First-principles data

Within DFT (r2SCAN), Ba2RuZnO6 (Fm-3m) (-2% uniaxial strain along [111]) (remark: not the ground state) is found to have a density of states within about 0.2 eV of the Fermi level of 0.499 states/eV per atom, a spin polarisation near the Fermi level of 100 %, a largest spin moment on one atom of 1.185 μB, an energy relative to the unstrained cell of 3.538 meV/atom and a uniaxial stress, positive in tension of -4.383 GPa.